Simulation summary

Task: estimate the BLYP+D3(BJ) result for the point defect V(Cd)⁰ (next to 2 Se and 2 Te) in Cd₂Mg₂SeTe₃ (Pmm2, orthorhombic) (32-atom simulation cell).
Answer: total magnetization of the cell 0.000 μB and largest local spin magnetic moment μ_spin 0.000 μB

Q: What does PBEsol give for the point defect As(O) (2-fold site) in CuO₃Si (Pmma, orthorhombic) (substituted fraction x = 1/24) (remark: not the ground state)?
A: The total magnetization of the cell is 9 μB and the largest local spin magnetic moment μ_spin is 0.761 μB.

Q: What does LDA give for the point defect Sn(Ti) in Cl₃I₃Ti₂ (Amm2, orthorhombic) (substituted fraction x = 1/8) (remark: doubtful: the moment doesn't fit the electron count, so bands are partly filled on this k-mesh)?
A: The total magnetization of the cell is 1.504 μB and the largest local spin magnetic moment μ_spin is 0.433 μB.

Task: estimate the PBEsol result for the point defect Bi(Cd) (next to 3 S and 1 Se) in Cd₃MgS₃Se (P1, triclinic) (substituted fraction x = 1/12) (remark: doubtful: the moment doesn't fit the electron count, so bands are partly filled on this k-mesh).
Answer: total magnetization of the cell 0.833 μB and largest local spin magnetic moment μ_spin 0.210 μB

Q: What does PBEsol give for the point defect Bi(Te) in GaNaTe₂ (I4̄2d, tetragonal) (substituted fraction x = 1/16)?
A: The total magnetization of the cell is 0.990 μB and the largest local spin magnetic moment μ_spin is 0.339 μB.

Q: What does HSE06 give for the point defect Zn(Al) (site 1 of 2) in AlIn₃O₆ (R3̄, rhombohedral) (substituted fraction x = 1/4)?
A: The total magnetization of the cell is 1 μB and the largest local spin magnetic moment μ_spin is 0.124 μB.

Q: What does r2SCAN+rVV10 give for the point defect Cr(Mn) in Cl₆MnNa₂Pb (R3, rhombohedral) (substituted fraction x = 1/4)?
A: The total magnetization of the cell is 19 μB and the largest local spin magnetic moment μ_spin is 4.557 μB.

Q: What does SCAN+rVV10 give for the point defect Pb(Li) (site 1 of 2) in wurtz-kesterite Li₂Se₄SnZn (substituted fraction x = 1/8)?
A: The total magnetization of the cell is 1 μB and the largest local spin magnetic moment μ_spin is 0.197 μB.